We ran HISS on LaRuIrP2 [I-4m2] and found that its volume per atom is 18 Å3/atom. We ran v2-sregTM on SrPo(001) surface [Fm-3m] (6.8 Å film) and found that its ionization potential (IP) is 4.7 eV. When a (001) surface slab of CdHfF6 (about 8 Å thick, with Br for the outermost F) is calculated with HSE12s, the theoretical lowest direct band-gap energy E_dir is 4.708 eV. We ran HSE12 on a (10-10) film of YbZnPb (about 8 Å thick, with Cd for the outermost Zn) and found that its theoretical band gap is 0.0 eV.